Calculated properties

| crystal | space group | system | theory | ΔH$_{f}$ [eV atom⁻¹] |
|---|---|---|---|---|
| tetragonal AgCa$_{11}$Sr$_{4}$O$_{16}$ | I4/mmm | - | r2SCAN | -2.91 |
| NiGeTeO6 | P42nm | - | r2SCAN+U+rVV10 | -1.47 |
| hexagonal Sc$_{5}$Ge$_{3}$ | P6$_{3}$/mcm | non-spin-polarized | r2SCAN | -0.92 |
| hexagonal Al$_{6}$Ti$_{24}$BC$_{18}$ | P-62m | non-spin-polarized | r2SCAN | -0.87 |
| triclinic LiGeTe$_{2}$ | P-1 | - | r2SCAN | -0.50 |
| orthorhombic Pd$_{2}$Ca$_{2}$Sb | Fdd2 | - | r2SCAN | -0.87 |
| Ti3Cu4Al2 | Cmcm | - | r2SCAN | -0.32 |
| trigonal Cd$_{7}$Sm$_{2}$ | P-3m1 | - | r2SCAN | -0.28 |